## K3InCl6 (R-3), neutral Cl vacancy, 30-atom cell
DD-RSH-CAM results
calculated widest band gap in the vicinity of the Fermi level: 3.306 eV
calculated HOMO-LUMO energy gap ΔEHL: 3.148 eV
net spin magnetisation per cell: 1 Bohr magnetons
maximum local spin moment: 0.318 Bohr magnetons